Simulation summary

DFT (r2SCAN) predicts that Sc4TeS5 (C2/m) has a bulk modulus of 52 GPa.